1. Ni₆AuAg₃In₂ (P3m1), neutral Au self-interstitial (Auᵢ), periodic cell with 36 atoms: PBEsol average DOS within approximately ±0.4 eV of the Fermi level 0.981 states/eV per atom
2. full-Heusler ZrNi₂Sn(110), 6.6 Å slab: LDA vacuum work function 4.05 eV
3. ordered Hg₀.₅Zn₀.₅Se₀.₂₅Te₀.₇₅ (P1): r2SCAN mean atomic volume 30.4 Å³ per atom
4. Mg3Sc4Cu (P4/mmm), Cd substituting for Mg (13-fold site), 1 in 12: r²SCAN+D3(BJ) substitution energy -0.64 eV
5. Sc2In3GaN6 (C2/m): r2SCAN lattice parameter a 10.11 angstrom, lattice constant b 4.557 angstrom, c 6.433 angstrom
6. TeAsCl (P63mc), sheet, 3 layers: r²SCAN+D3(BJ) cleaving energy 0.64 J/m2
7. AgNO₃(001) (P2₁2₁2), 5.1 Å slab: r²SCAN+SOC specific surface energy 0.24 J/m2
8. Hf₂Ni₁₂Si₇ (P-3): PBEsol average DOS within approximately ±0.4 eV of the Fermi level 0.499 states/eV per atom
9. CaAuZn₃(110) (Cmcm), 15.3 Å slab: LDA average DOS within approximately ±0.2 eV of the Fermi level 0.463 states/eV per atom
10. Zr6RhSn (Pm-3), neutral Rh vacancy, 32-atom cell: r2SCAN average displacement of first-nearest-neighbor atoms away from the defect site 0.104 angstrom, greatest distance moved by any host atom 0.112 angstrom
11. V3PtN (C2/m), (110) surface, 10.6 Å film: r2SCAN average DOS within approximately ±0.2 eV of the Fermi level 0.795 states/eV per atom
12. Pb₆S₂Se₃Te (P3m1), Se-site Br (BrSe) (site 1 of 3), 1/12 substitution: HSE06 calculated widest gap in the density of states around EF 0.754 eV, calculated electronic gap between occupied and empty levels 0.000 eV
13. V₅Cu(010) (Cmmm), 12.0 Å slab: r²SCAN+rVV10 vacuum work function 4.89 eV
14. Hf₃VAl₂C₂ (P3m1), neutral vanadium monovacancy (v_V), 32-atom supercell, referenced to the pure elements: vdW-DF-cx (remark: doubtful: it includes the strain energy of another functional's geometry) formation energy 3.92 eV
15. CaTl₂HgF₆ (P1), neutral Tl monovacancy (VTl) (6-fold site), periodic cell with 30 atoms: DD-r²SCANH (remark: doubtful) calculated widest gap in the density of states around EF 3.045 eV
16. La₂CoPdC (P4/mmm), neutral Pd-on-Co antisite defect (PdCo), 30-atom supercell, referenced to the pure elements: SOGGA (remark: doubtful: it includes the strain energy of another functional's geometry) formation energy -0.25 eV
17. CoPS (Pca2₁): SevenNet-0 (machine-learned potential) mean atomic volume 13.4 Å³ per atom
18. PtPd₃Bi₈(0001) (R-3), 3.9 Å slab: r2SCAN specific surface energy 0.35 J/m2
19. ordered W₀.₅Mo₀.₅SSe (C2/m), isolated sheet, 1L nanosheet: rev-vdW-DF2 (remark: doubtful) IP 5.30 eV
20. CaMgLaPt2 (F222): PBEsol mean atomic volume 22.7 Å³ per atom
21. ordered Mg₀.₅Zn₀.₅Se₀.₁₂₅Te₀.₈₇₅ (Pmm2): HSE06 average distance from Zn to its 4 nearest neighbors 2.659 angstrom
22. SrGa₆(101) (P4/nbm), 11.9 Å slab: HSE06 average DOS within approximately ±0.2 eV of the Fermi level 0.274 states/eV per atom
23. ordered CdAl₀.₇₅Ga₀.₂₅AsS (R3m): PBEsol Voigt–Reuss–Hill shear modulus 28.43 GPa, Young's modulus E in the Hill approximation 74.58 GPa, elastic constant C11 108.6 GPa, elastic constant C12 44.83 GPa, elastic constant C13 40.82 GPa, elastic constant C33 124.4 GPa
24. ScSb3Se4S2 (Pm): PET-OMat-S+D3(BJ) (machine-learned potential) compression modulus 37 GPa